(113) twin boundary of C54 TiSi₂ with an interstitial F atom, most stable interstitial site, one solute atom per 0.72 nm², with a the shortest axis and c the longest by r2SCAN (remark: not checked against measurements) → solute segregation energy from a bulk interstitial position in TiSi₂ (negative for binding) -2.58 eV